Computed values

compound  symmetry  case  method  remark  result
TaN  -  (11-20) film, about 10 Å thick, with V for the outermost Ta  DFT-PBE  -  density of states within about 0.2 eV of the Fermi energy 0.275 states/eV per atom; spin polarization near the Fermi level -0.38 %
Pb2CGe  R3m, #160  (11-20) surface, 6.6 Å film  DFT-PBEsol  doubtful  density of states within about 0.2 eV of the Fermi energy 0.410 states/eV per atom
Ga4TeSeS2  -  two-dimensional (2D) nanosheet  hybrid DFT (HSE06)  doubtful  electron affinity χ 3.6 eV
Al5InP3As3  Cm, #8  (010) surface, 12.0 Å film  HSE06@PBE  -  calculated electronic band gap 1.7 eV